## AgZnAuSiTe4 (I-4, #82), temperature: 600, bands: hse06, carriers: holes, doping: 19
AMSET without the carriers' screening of phonons (r2SCAN's bands fitted to HSE06's, with spin-orbit coupling) results
Seebeck coefficient with 10¹⁹ holes per cm³ at 600 K by AMSET: 334 μV/K
peak power factor with holes at 600 K by AMSET: 16.6 μW/(cm K²)
peak power factor with holes at 600 K by AMSET along the best axis: 16.9 μW/(cm K²)
ratio of the best axis's peak power factor with holes at 600 K by AMSET to the worst axis's at that doping: 1.0
peak figure of merit with holes at 600 K for an assumed lattice: 0.58

## AgIn5S8 (silver indium sulfide) (F-43m, #216), temperature: 600, bands: hse06, carriers: holes, doping: 19
AMSET without the carriers' screening of phonons (r2SCAN's bands fitted to HSE06's, with spin-orbit coupling) results
Seebeck coefficient with 10¹⁹ holes per cm³ at 600 K by AMSET: 597 μV/K
peak power factor with holes at 600 K by AMSET: 11.6 μW/(cm K²)
peak power factor with holes at 600 K by AMSET along the best axis: 11.6 μW/(cm K²)
ratio of the best axis's peak power factor with holes at 600 K by AMSET to the worst axis's at that doping: 1.0
peak figure of merit with holes at 600 K for an assumed lattice: 0.56

## CdSb2 (cadmium antimonide) (P21/c, #14)
AMSET without the carriers' screening of phonons (r2SCAN's bands fitted to HSE06's, with spin-orbit coupling) results
Seebeck coefficient with 10¹⁹ holes per cm³ at 600 K by AMSET: 309 μV/K
rate at which polar phonons scatter holes in the pure crystal at 600 K: 40.4 per ps

## PbThTe3 (lead thorium telluride) (Fddd, #70), temperature: 600, bands: hse06, carriers: holes, doping: 19
AMSET without the carriers' screening of phonons (r2SCAN's bands fitted to HSE06's, with spin-orbit coupling) results
Seebeck coefficient with 10¹⁹ holes per cm³ at 600 K by AMSET: 509 μV/K
peak power factor with holes at 600 K by AMSET: 3.3 μW/(cm K²)
peak power factor with holes at 600 K by AMSET along the best axis: 3.8 μW/(cm K²)
ratio of the best axis's peak power factor with holes at 600 K by AMSET to the worst axis's at that doping: 1.6
peak figure of merit with holes at 600 K for an assumed lattice: 0.18

## BaSn7S8 (barium tin sulfide) (Cm, #8), temperature: 600, bands: hse06, carriers: holes, doping: 19
AMSET without the carriers' screening of phonons (r2SCAN's bands fitted to HSE06's, with spin-orbit coupling) results
Seebeck coefficient with 10¹⁹ holes per cm³ at 600 K by AMSET: 343 μV/K
peak power factor with holes at 600 K by AMSET: 4.0 μW/(cm K²)
peak power factor with holes at 600 K by AMSET along the best axis: 7.4 μW/(cm K²)
ratio of the best axis's peak power factor with holes at 600 K by AMSET to the worst axis's at that doping: 8.4
peak figure of merit with holes at 600 K for an assumed lattice: 0.21

## Cu4MgNb2Te8 (I-4m2), temperature: 600, bands: hse06, carriers: holes, doping: 19
AMSET without the carriers' screening of phonons (r2SCAN's bands fitted to HSE06's, with spin-orbit coupling) results
Seebeck coefficient with 10¹⁹ holes per cm³ at 600 K by AMSET: 460 μV/K
peak power factor with holes at 600 K by AMSET: 21.5 μW/(cm K²)
peak power factor with holes at 600 K by AMSET along the best axis: 28.9 μW/(cm K²)
ratio of the best axis's peak power factor with holes at 600 K by AMSET to the worst axis's at that doping: 4.0
peak figure of merit with holes at 600 K for an assumed lattice: 0.85

## NaHg2InTe4 (I-4), temperature: 600, bands: hse06, carriers: holes, doping: 19
AMSET without the carriers' screening of phonons (r2SCAN's bands fitted to HSE06's, with spin-orbit coupling) results
Seebeck coefficient with 10¹⁹ holes per cm³ at 600 K by AMSET: 391 μV/K
peak power factor with holes at 600 K by AMSET: 8.2 μW/(cm K²)
peak power factor with holes at 600 K by AMSET along the best axis: 8.4 μW/(cm K²)
ratio of the best axis's peak power factor with holes at 600 K by AMSET to the worst axis's at that doping: 1.0
peak figure of merit with holes at 600 K for an assumed lattice: 0.38

## AgAuAs2Te2 (P-1, #2)
AMSET without the carriers' screening of phonons (r2SCAN's bands fitted to HSE06's, with spin-orbit coupling) results
Seebeck coefficient with 10¹⁹ holes per cm³ at 600 K by AMSET: 396 μV/K

## Zn2AuGaTe4 (I-42m), temperature: 600, bands: hse06, carriers: holes, doping: 19
AMSET without the carriers' screening of phonons (r2SCAN's bands fitted to HSE06's, with spin-orbit coupling) results
Seebeck coefficient with 10¹⁹ holes per cm³ at 600 K by AMSET: 350 μV/K
peak power factor with holes at 600 K by AMSET: 19.6 μW/(cm K²)
peak power factor with holes at 600 K by AMSET along the best axis: 20.1 μW/(cm K²)
ratio of the best axis's peak power factor with holes at 600 K by AMSET to the worst axis's at that doping: 1.1
peak figure of merit with holes at 600 K for an assumed lattice: 0.73

## CuAuWTe4 (Ama2)
AMSET without the carriers' screening of phonons (r2SCAN's bands fitted to HSE06's, with spin-orbit coupling) results
Seebeck coefficient with 10¹⁹ holes per cm³ at 600 K by AMSET: 409 μV/K
rate at which polar phonons scatter holes in the pure crystal at 600 K: 21.7 per ps

## TlCu2VTe4 (Cc), temperature: 600, bands: hse06, carriers: holes, doping: 19
AMSET without the carriers' screening of phonons (r2SCAN's bands fitted to HSE06's, with spin-orbit coupling) results
Seebeck coefficient with 10¹⁹ holes per cm³ at 600 K by AMSET: 405 μV/K
peak power factor with holes at 600 K by AMSET: 7.9 μW/(cm K²)
peak power factor with holes at 600 K by AMSET along the best axis: 10.0 μW/(cm K²)
ratio of the best axis's peak power factor with holes at 600 K by AMSET to the worst axis's at that doping: 1.8
peak figure of merit with holes at 600 K for an assumed lattice: 0.33

## Zn2SbAs (Pca21, #29), temperature: 600, bands: hse06, carriers: holes, doping: 19
AMSET without the carriers' screening of phonons (r2SCAN's bands fitted to HSE06's, with spin-orbit coupling) results
Seebeck coefficient with 10¹⁹ holes per cm³ at 600 K by AMSET: 231 μV/K
peak power factor with holes at 600 K by AMSET: 17.7 μW/(cm K²)
peak power factor with holes at 600 K by AMSET along the best axis: 27.1 μW/(cm K²)
ratio of the best axis's peak power factor with holes at 600 K by AMSET to the worst axis's at that doping: 2.2
peak figure of merit with holes at 600 K for an assumed lattice: 0.65